DFT results

Calculations on GaAlN2 (P3m1, No. 156) with PBE yield a lattice constant a of 3.173 Å, a lattice constant c of 20.55 Å, a density of 4.625 g/cm³, a mean distance to the nearest neighbour of 1.925 Å, a shortest distance from Ga to its first shell of neighbours of 1.946 Å and a longest distance from Ga to its first shell of neighbours of 1.987 Å.

With revPBE, we obtain for Ru5CoSi2Ge (Amm2, No. 38) a calculated band gap of 0.0 eV.

With r²SCAN, we obtain for Mg3S2Se (P3m1, No. 156) a volume of 24 Å³ per atom.

With PBEsol, we obtain for SnGa2O4 (Ama2) a volume of 15 Å³ per atom.

With PBE, we obtain for ZrMoN2 (P-3m1, No. 164) (ε_biax = -3% in the (0001) plane) a density of states within about 0.2 eV of the Fermi level of 0.274 states/eV per atom, an energy relative to the unstrained cell of 36.08 meV/atom and a mean in-plane stress, positive in tension of -18.24 GPa.

With vdW-DF2, we obtain for CrMo3O12 (Pm, No. 6) (uniaxial [010] strain of -1%) a calculated smallest direct gap of 1.379 eV.

Calculations on PbCd3Se2Te2 (Pm, No. 6) (-2.4% (010) biaxial strain, out-of-plane dimension fixed) with PBE yield a calculated band gap of 1.0 eV.

With CHGNet 0.3.0 (machine-learned potential), we obtain for B2 cobalt aluminide (Pm-3m, No. 221) (ε_biax = -1% in the (001) plane) an energy relative to the unstrained cell of 1.415 meV/atom and a mean in-plane stress, positive in tension of -2.097 GPa.

With LDA, we obtain for Sr2ZrHfO6 (P4/mbm, No. 127) (remark: doubtful: it includes the strain energy of another functional's geometry) an energy relative to the I4/m order of -0.022 meV/atom.

With PBEsol, we obtain for Sc3InN4 (C2/c, No. 15) an energy of formation of -1.5 eV per atom.

With PBE, we obtain for TaV2MoO6 (R3, No. 146) (uniaxial [0001] strain of +1%) a volume of 11 Å³ per atom.

Calculations on SnSb7 (R3m, No. 160) with LDA (remark: without LO-TO splitting) yield a top optical phonon of 134 cm⁻¹.